GGA-PBE gives HfTi7Si8 in Pm (-1.6% strain applied along the [100] axis) an average DOS within approximately ±0.4 eV of the Fermi level of 0.402 states/eV per atom, a strain energy of 3.248 meV per atom and a σ (uniaxial, tension positive) of -4.311 GPa.
DFT-LDA predicts that TiCoSi in P-62m (+0.75% strain applied along the [0001] axis) has an average DOS within approximately ±0.2 eV of the Fermi level of 0.716 states/eV per atom.